Calculated properties

crystal  case  method  remark  result
a Si dangling bond (backed by two O and one Si) near the interface of SiO2 on Si(001) (model 2)  0.9 Å into the amorphous SiO2 from interface 1, total charge 0, reaction: Si-H + HF → Si-F + H2  HSE06  one path at one site in one model; the reactants have a lower arrangement; not checked against measurements  forward reaction barrier 1.30 eV; ΔE_rxn -1.36 eV
non-defect O atom near the interface of a-InGaZnO4 with an a-SiO2 overlayer  4.3 Å into the amorphous InGaZnO4 from interface 2, total charge +1, reaction: O-H → H on another O, sought towards the channel's middle  r2SCAN  one path at one site in one model; not checked against measurements  forward reaction barrier 0.39 eV
N vacancy near the Si3N4/polar-GaN interfaces  1.4 Å into the amorphous Si3N4 from interface 2, the N face, (000-1), of GaN against Si3N4, total charge +1, reaction: the N vacancy + H2 → 2 H on its cations  r2SCAN  one path at one site in one model; the bonds that change differ from those named; the reactants have a lower arrangement; not checked against measurements  forward reaction barrier 0.69 eV; ΔE_rxn -0.45 eV
a Si dangling bond (backed by three C) near the interface of SiO2 on 4H-SiC(11-20)  0.8 Å into the 4H-SiC from interface 1, total charge 0, reaction: Si• + H2 → Si-H + H  r2SCAN  one path at one site in one model; the same calculation in HSE06 missed its lab check  forward reaction barrier 0.67 eV
silicon dangling bond with back bonds to two oxygen atoms and one silicon atom near the interface of SiO2 with Si0.75Ge0.25(110) strained to match the silicon lattice  1.4 Å into the amorphous SiO2 from interface 1, total charge 0, reaction: Si-H → bare Si + H in a nearby bond  HISS  one path at one site in one model; the bonds that change differ from those named; a lower spin state wasn't relaxed; the same calculation in HSE06 missed its lab check  forward reaction barrier 3.37 eV; reverse barrier 0.72 eV
an N vacancy near the interface of h-BN on monolayer WSe2  1.9 Å into the h-BN from interface 1, total charge +2, reaction: H in the N vacancy → the vacancy + H on a nearby anion  HSE06+D3(BJ)  one path at one site in one model; not checked against measurements  forward reaction barrier 1.68 eV; reverse barrier 1.52 eV; ΔE_rxn 0.16 eV
ordinary Ge–Ge bond in the vicinity of the Ge(001)/GeO2 interface  1.1 Å into the Ge from interface 1, total charge 0, reaction: among the atoms of Ge-Ge + NH3, a step that breaks Ge-Ge, Ge-Ge, Ge-N and N-H and forms Ge-H, Ge-N and Ge-H  r2SCAN  one path at one site in one model; a more direct path may be much lower; not checked against measurements  forward reaction barrier 3.13 eV; reverse barrier 0.53 eV
missing O atom near the interface of amorphous Al2O3 with amorphous InGaZnO4  0.6 Å into the amorphous Al2O3 from interface 1, total charge +1, reaction: H in the O vacancy → the vacancy + H on a nearby anion  HSE06  one path at one site in one model; may include a change elsewhere in the stack; not checked against measurements  forward reaction barrier 1.56 eV
a Ga dangling bond (backed by two As and one O) near the interface of Al2O3 on cation-terminated In0.5Ga0.5As(001)  0.5 Å into the In0.5Ga0.5As from interface 1, the upper cation-terminated (001) face of In0.5Ga0.5As against Al2O3, total charge 0, reaction: Ga• + H2O → Ga-OH + H  HSE06  one path at one site in one model; the dangling bond's spin starts on another atom; the released atom ends up bonded, not free; the reactants have a lower arrangement; not checked against measurements  forward reaction barrier 1.08 eV
regular Al-O bond near the interface of amorphous Al2O3 on bixbyite In2O3(001)  0.4 Å into the amorphous Al2O3 from interface 1, total charge 0, reaction: Al-O + H2O → Al-OH + H-O  RPBE  one path at one site in one model; the bonds that change differ from those named; not checked against measurements  forward reaction barrier 1.20 eV; reverse barrier 1.10 eV; ΔE_rxn 0.10 eV
missing O atom near the interface of amorphous HfO2 with amorphous InGa3Zn2O8  0.9 Å into the amorphous HfO2 from interface 2, total charge +1, reaction: H in the O vacancy → the vacancy + H on a nearby anion  HISS  one path at one site in one model; not checked against measurements  forward reaction barrier 1.78 eV
missing O atom near the interface of amorphous Al2O3 with amorphous In3GaZn2O8  6.7 Å into the amorphous In3GaZn2O8 from interface 2, total charge +1, reaction: H in the O vacancy → the vacancy + H on a nearby anion  HISS  one path at one site in one model; not checked against measurements  forward reaction barrier 0.56 eV
non-defect O atom near the interface of a-InGaZnO4 with an a-HfO2 overlayer  1.8 Å into the amorphous HfO2 from interface 1, total charge +1, reaction: O-H → H on another O, sought towards the channel's middle  HSE06  one path at one site in one model; not checked against measurements  forward reaction barrier 0.28 eV; reverse barrier 0.53 eV; ΔE_rxn -0.25 eV
threefold-coordinated Si with back bonds to one Ge, one O and one Si near the interface of HfO2/SiO2 on Si-strained Si0.75Ge0.25(001)  0.6 Å into the Si0.75Ge0.25 from interface 1, the upper (001) face of Si0.75Ge0.25 against SiO2, total charge 0, reaction: Si-H + NH3 → Si-NH2 + H2  HISS  one path at one site in one model; the molecule starts bonded to another atom; an end point may not be fully relaxed; more than one step, with one saddle converged; not checked against measurements  forward reaction barrier 3.99 eV
regular O atom near the interface of amorphous SiO2 on β-Ga2O3(-201)  3.1 Å into the amorphous SiO2 from interface 2, total charge +1, reaction: O-H → H on another O, sought towards the channel's middle  HSE06  one path at one site in one model; not checked against measurements  forward reaction barrier 0.34 eV; reverse barrier 1.05 eV; ΔE_rxn -0.71 eV
an O vacancy near the interface of amorphous HfO2 on amorphous InGaZn4O7  2.9 Å into the amorphous InGaZn4O7 from interface 2, total charge 0, reaction: the O vacancy + H2 → 2 H on its cations  r2SCAN  one path at one site in one model; the reactants have a lower arrangement; not checked against measurements  forward reaction barrier 0.43 eV; ΔE_rxn -1.00 eV
Si dangling bond with two N and one O back bonds near the Si(001)/Si4O5N2 interface  1.9 Å into the amorphous Si4O5N2 from interface 1, total charge 0, reaction: Si• + HF → Si-F + H  HISS  one path at one site in one model; the bonds that change differ from those named; the released atom ends up bonded, not free; may include a change elsewhere in the stack; not checked against measurements  forward reaction barrier 1.18 eV
missing O atom near the interface of amorphous Al2O3 with amorphous InGa3Zn2O8  4.9 Å into the amorphous InGa3Zn2O8 from interface 1, total charge 0, reaction: the O vacancy + H2 → 2 H on its cations  r2SCAN+rVV10  one path at one site in one model; not checked against measurements  forward reaction barrier 0.82 eV; reverse barrier 1.05 eV; ΔE_rxn -0.23 eV
Si dangling bond back-bonded to two Si and one O near the interface of the HfO2/SiO2/Si(001) stack  0.6 Å into the Si from interface 1, the upper (001) face of Si against SiO2, total charge 0, reaction: Si-H + HCl → Si-Cl + H2  r2SCAN+rVV10  one path at one site in one model; not checked against measurements  forward reaction barrier 2.60 eV
missing O atom near the interface of amorphous Al2O3 with amorphous InGaZn4O7  5.1 Å into the amorphous Al2O3 from interface 2, total charge +2, reaction: H in the O vacancy + H on a nearby anion → the vacancy + H2  HISS  one path at one site in one model; may include a change elsewhere in the stack; not checked against measurements  forward reaction barrier 1.35 eV; reverse barrier 1.26 eV; ΔE_rxn 0.10 eV
threefold-coordinated Ga with a dangling bond, bonded to two As and one O, near the interface of Al2O3 on the Ga-terminated GaAs(001) surface  0.5 Å into the GaAs from interface 2, the lower cation-terminated (001) face of GaAs against Al2O3, total charge 0, reaction: Ga• + H2 → Ga-H + H  r2SCAN+rVV10  one path at one site in one model; the released atom ends up bonded, not free; not checked against measurements  forward reaction barrier 0.60 eV; reverse barrier 0.49 eV; ΔE_rxn 0.11 eV
N vacancy close to the Si(001)/Si2N2O interface  0.4 Å into the amorphous Si2N2O from interface 1, total charge +1, reaction: among the atoms of the N vacancy + H2, a step that breaks Si-Si and H-H and forms Si-H, Si-H and Si-H  HISS  one path at one site in one model; a more direct path may be much lower; the H2 is bound to the site; not checked against measurements  forward reaction barrier 0.07 eV; reverse barrier 2.09 eV
missing O atom near the interface of amorphous HfO2 with amorphous SiO2  5.5 Å into the amorphous HfO2 from interface 1, total charge +2, reaction: H in the O vacancy + H on a nearby anion → the vacancy + H2  HSE06  one path at one site in one model; not checked against measurements  forward reaction barrier 1.05 eV
missing O atom near the interface of amorphous La2O3 with amorphous SiO2  0.5 Å into the amorphous La2O3 from interface 1, total charge 0, reaction: the O vacancy + H2 → 2 H on its cations  r2SCAN  one path at one site in one model; not checked against measurements  forward reaction barrier 0.13 eV; reverse barrier 1.04 eV; ΔE_rxn -0.92 eV